Computed values

## hexagonal wurtzite Al0.67Sc0.33N(0001) slab between the Ti-terminated (111) surfaces of two TiN electrodes shorted together, 8 cation planes thick, ordered alloy with zigzag chains of the rarer cation, rock-salt TiN strained to fit the film, abrupt single-domain model, polarized from bottom to top, with one added N atom in the layer of cation plane 7 from the bottom, one per 55 Å², neutral cell
r2SCAN+rVV10 results
remark: not checked against measurements; the electrode is strained by up to 5.6%; the defect may be spread over several sites
closest N–Sc separation for the added N after ionic relaxation: 1.96 angstrom
distance from the added N to the nearest N (after relaxation): 1.70 Å
closest N–Al separation for the added N after ionic relaxation: 1.93 angstrom